Simulation summary

DFT-r2SCAN run on Fe7Ni (space group I4/mmm) (remark: metallic, and in good metals electrons carry most of the heat) finished: bulk over shear modulus = 2.16, longitudinal sound speed = 6.17 km/s, transverse sound speed = 3.30 km/s, mean sound speed = 3.69 km/s, Debye temperature = 485 K, minimum lattice thermal conductivity = 1.4 W/(m K)